cubic TiN (space group Fm$\bar{3}$m), vacancy-assisted beryllium migration, on N's site, paired with a vacancy of N by PBEsol on r2SCAN geometries (remark: not checked against measurements; activation energies built on it missed their lab check) → migration barrier (in all three dimensions) 2.20 eV, top of the highest hop in which the guest moves (above the lowest guest-vacancy pair) 1.95 eV
cubic RhAl (space group Pm$\bar{3}$m), vacancy-assisted cadmium migration, on Al's site, paired with a vacancy of Al by r²SCAN (remark: not checked against measurements; activation energies built on it missed their lab check) → migration barrier (in all three dimensions) 2.22 eV, top of the highest hop in which the guest moves (above the lowest guest-vacancy pair) 2.22 eV
tetragonal Nb$_4$N$_3$ (space group I4/mmm), palladium hopping between interstitial positions by r²SCAN (remark: not checked against measurements) → migration barrier (within the (001) plane) 3.16 eV, upper bound on the migration barrier (in all three dimensions) 4.05 eV, solution energy at the highest saddle (against bulk Pd) 7.21 eV
TiTaN2 (space group I41/amd), Au migration by the vacancy mechanism, an ordered alloy, on N's site, paired with a vacancy of N by PBEsol on r2SCAN geometries (remark: not checked against measurements; activation energies built on it missed their lab check) → migration barrier (along [010]) 2.94 eV, upper bound on the migration barrier (in all three dimensions) 3.03 eV, top of the highest hop in which the guest moves (above the lowest guest-vacancy pair) 2.37 eV
diffusion of the interstitial F along the (112)[1-10] symmetric tilt grain boundary in C11b WSi2 by RPBE (remark: not checked against measurements) → migration barrier (along [1-10]) 1.50 eV, migration barrier (along [11-1]) 1.58 eV, migration barrier in the easiest direction minus the bulk's 1.23 eV, migration barrier in the easiest direction minus the bulk's, plus the segregation energy -2.00 eV
tetragonal NbAl$_3$ (space group I4/mmm), vacancy-assisted copper migration, on Al's site, paired with a vacancy of Al by PBEsol on r2SCAN geometries (remark: not checked against measurements; activation energies built on it missed their lab check) → migration barrier (within the (001) plane) 1.51 eV, upper bound on the migration barrier (in all three dimensions) 1.51 eV, top of the highest hop in which the guest moves (above the lowest guest-vacancy pair) 1.51 eV
diffusion of the interstitial H along the coincidence interface of Al3Sc(111) with Ti(0001), matched at 1:4 surface cells, rotated by 0°, Ti strained by -1.6% and -1.6% by GGA-PBEsol (remark: the same calculation in r2SCAN missed its lab check; an idealized interface) → migration barrier (along [10-1]) 0.81 eV, migration barrier (along [-12-1]) 0.81 eV, migration barrier in the easiest direction minus the bulk's 0.61 eV, migration barrier in the easiest direction minus the bulk's, plus the segregation energy -0.73 eV
cubic W (space group Im$\bar{3}$m), vacancy-assisted lanthanum migration, on W's site, paired with a vacancy of W by PBEsol on r2SCAN geometries (remark: not checked against measurements) → migration barrier (in all three dimensions) 2.71 eV, top of the highest hop in which the guest moves (above the lowest guest-vacancy pair) 2.71 eV
TiAlN2 (space group I41/amd), Nb migration by the interstitial mechanism, an ordered alloy by optB86b-vdW on r2SCAN geometries (remark: not checked against measurements; a lower path may be missing) → migration barrier (in all three dimensions) 3.19 eV, solution energy at the highest saddle (against bulk Nb) 11.49 eV
cubic Mo$_3$Si (space group Pm$\bar{3}$n), iridium hopping between interstitial positions by PBEsol on r2SCAN geometries (remark: not checked against measurements) → migration barrier (in all three dimensions) 1.47 eV, solution energy at the highest saddle (against bulk Ir) 7.28 eV
orthorhombic Mo$_2$C (space group Pbcn), vacancy-assisted tantalum migration, on Mo's site, paired with a vacancy of Mo, axes a < c < b by RPBE on r2SCAN geometries (remark: not checked against measurements; activation energies built on it missed their lab check) → migration barrier (along [100]) 2.60 eV, upper bound on the migration barrier (in all three dimensions) 2.76 eV, top of the highest hop in which the guest moves (above the lowest guest-vacancy pair) 2.37 eV
cubic OsAl (space group Pm$\bar{3}$m), vacancy-assisted tantalum migration, on Al's site, paired with a vacancy of Al by RPBE on r2SCAN geometries (remark: not checked against measurements; activation energies built on it missed their lab check) → migration barrier (in all three dimensions) 4.68 eV, top of the highest hop in which the guest moves (above the lowest guest-vacancy pair) 4.68 eV
hexagonal Ti$_3$SiC$_2$ (space group P6$_3$/mmc), vacancy-assisted bismuth migration, on Si's site, paired with a vacancy of Si by r²SCAN (remark: not checked against measurements; activation energies built on it missed their lab check) → migration barrier (within the (001) plane) 0.74 eV, top of the highest hop in which the guest moves (above the lowest guest-vacancy pair) 0.74 eV
orthorhombic Ni$_2$Si (space group Pnma), manganese hopping between interstitial positions, axes b < a < c by r²SCAN (remark: not checked against measurements) → migration barrier (along [010]) 1.03 eV, migration barrier (in all three dimensions) 1.25 eV, solution energy at the highest saddle (against bulk Mn) 4.40 eV
diffusion of the interstitial F along the Σ7 (321)[-111] symmetric tilt grain boundary in CsCl-type RuAl by RPBE (remark: not checked against measurements; some host atoms leave their sites in the lowest form) → migration barrier (along [-111]) 0.68 eV, migration barrier (along [1-45]) 1.93 eV, migration barrier in the easiest direction minus the bulk's 0.58 eV, migration barrier in the easiest direction minus the bulk's, plus the segregation energy -1.50 eV
diffusion of the pair of substitutional Ta and a vacancy on Si sites along the coincidence interface of tetragonal MoSi2(110) with Ti-terminated TiN(111), matched at 4:9 surface cells, rotated by 0.1°, TiN strained by 0.9% and 0.6% by RPBE (remark: the same calculation in r2SCAN missed its lab check; an idealized interface) → migration barrier (along [-111]) 1.99 eV, migration barrier (in the plane, perpendicular to [-111]) 1.99 eV, migration barrier in the easiest direction minus the bulk's 0.83 eV